Computed values

We ran vdW-DF-cx on the La5Ga2(001) surface (C2/c) (slab thickness = 8.7 Å) (remark: doubtful: it includes the strain energy of another functional's geometry) and found that its surface energy σ is 1.1 J/m².
We ran MACE-MPA-0 (machine-learned potential) on the HfTiNi2Si2(11-20) surface (R3m) (slab thickness = 4.0 Å) and found that its surface energy σ is 2.0 J/m².
We ran r2SCAN meta-GGA on the Cs2TlVSe4(100) surface (I-42m) (slab thickness = 8.4 Å) and found that its surface energy σ is 0.2 J/m².
When the (110) surface of Ta2Mo3 (P4/mmm) (9.0 Å film) is calculated with r2SCAN meta-GGA, the surface energy σ is 2.9 J/m².